First-principles data

Task: estimate the r2SCAN meta-GGA result for rhombohedral Al₂₈C₂₁F in R3 (ISPIN = 1).
Answer: calculated bandgap 0.00 eV

Q: What does HSE06+D3 give for orthorhombic Sr₂Ge in Pnma?
A: The calculated smallest direct band-gap energy Eg,dir is 0.70 eV, the calculated energy gap including spin-orbit interaction is 0.70 eV, the density ρ is 4.34 g/cm³ and the formation energy with respect to competing phases is -67 meV/atom.